First-principles data

crystal & space group & system & functional & remark & result \\
\hline
H$_6$FeO$_3$F$_3$ & R3m, No. 160 & - & PBEsol+DMFT & not the ground state & long-time d-shell moment in the paramagnet (maximum over sites) 4.774 μ_B; largest instantaneous d-electron local moment 4.795 μ_B \\
VBr2I & Ama2 & spins 90° spiral & HSE06+D3(BJ) & - & largest atomic spin magnetic moment 1.904 μ_B \\
Zr4Rh4Sb3As & P-43m & - & SevenNet-l3i5 (machine-learned potential) & - & compression modulus 138 GPa \\
CoNiGe$_2$Si$_2$ & R3m, No. 160 & 7.5 GPa & WC & - & D(E) averaged from about 0.2 eV below to about 0.2 eV above E$_F$ 0.193 states/eV per atom \\